r²SCAN+rVV10 run on EtSH adsorbed on GaN(0001), with H on three in four of the top Ga atoms, coverage 0.95 per nm², intact (remark: the slab has an unscreened polarization field) finished: energy cost of deforming the surface to its adsorbed geometry = 0.31 eV, ΔE_def of the adsorbate = 0.03 eV, interaction energy between the deformed adsorbate and the deformed surface = -1.78 eV, nonlocal correlation contribution to the adsorption energy (dispersion) = -0.30 eV
r²SCAN+rVV10 run on clean monoclinic ZrO2(001) substrate after CO adsorption, coverage 0.93 per nm², intact (remark: the surface is metastable, as it has a lower form; a bond of the surface opens) finished: energy cost of deforming the surface to its adsorbed geometry = 1.75 eV, ΔE_def of the adsorbate = 0.89 eV, interaction energy between the deformed adsorbate and the deformed surface = -4.01 eV, nonlocal correlation contribution to the adsorption energy (dispersion) = -0.19 eV, change in vibrational zero-point energy (ZPE) due to adsorption = 0.11 eV, highest harmonic wavenumber of the adsorbate = 1455 cm⁻¹